Calculated properties

AgAuZn2 (space group Fm-3m), averaged over orientations, single crystal with fully diffuse surfaces
functional: r2SCAN + a Boltzmann size-effect model
remark: not checked against measurements; its bulk resistivity comes from a calculation that missed its lab check
electrical resistivity at T = 295 K for a square cross-section interconnect line with 5 nm width: 23.0 μΩ·cm
electrical resistivity at T = 295 K for a square cross-section interconnect line with 10 nm width: 14.7 μΩ·cm
electrical resistivity at T = 295 K for a square cross-section interconnect line with 20 nm width: 10.5 μΩ·cm
electrical resistivity at T = 295 K for a square cross-section interconnect line with 50 nm width: 7.97 μΩ·cm

OH-terminated α-quartz SiO₂(0001) with 9.7 OH nm⁻² as geminal silanols, Zr atom (in C8H25N4Zr; bonded to 4 N, and to O of the surface) of reacted Zr(NMe2)4 (turned into C8H25N4Zr (with H from the slab, on O)), θ = 0.70 nm⁻²
functional: PBEsol ΔSCF on r2SCAN+rVV10 geometries
remark: not checked against measurements; other products may be lower; less sure for a transition metal in a compound
core-level Zr 3d5/2 binding-energy shift (relative to Zr bonded to 4 N in gaseous Zr(NMe2)4): 0.33 eV

baddeleyite (ZrO₂), Pb_Zr, charge -2, atom: Zr with 7 O at 1.96 to 2.28 Å, 4.0 Å from the defect
functional: r2SCAN ΔSCF
remark: such values missed their lab check, which had only other elements
Zr 3d core-level binding energy shift from the defect-free crystal: -0.61 eV
initial-state contribution to the Zr 3d core-level shift relative to the perfect crystal: -0.51 eV
screening contribution to the Zr 3d binding-energy shift with respect to the pristine crystal: -0.10 eV

the reaction Mo((CH3)3CN)2(N(CH3)2)2* → Mo((CH3)3CN)2(CH3NCH2)(N(CH3)2)* + H* on Mo(110) precovered with 11.4 Si per nm², 1.75 nm² cell
functional: harmonic transition-state theory on optB88-vdW//rev-vdW-DF2
remark: the same calculation in rev-vdW-DF2 missed its lab check on clean surfaces' barriers; the barrier may be too high, as the path starts above the reactants' lowest state; may be too fast, as any rise to the separated fragments isn't counted
log10 of the reaction probability per gas-surface collision at 300 °C: 0.0